Calculated properties

* GaAs, Fe interstitial defect, charge +2, spin 2, about C3v symmetry, nucleus: As with 1 Fe at 2.48 Å and 4 Ga at 2.51 to 2.55 Å, 2.48 Å from the atom with the most spin, mean of 3 alike: r2SCAN on HSE06 geometries (remark: the isotropic part lacks core polarization; in a test radical the isotropic part was over 25% off the all-electron value) isotropic ⁷⁵As hyperfine coupling a 11.2 MHz, axial ⁷⁵As hyperfine coupling b (A∥ = a + 2b) 5.19 MHz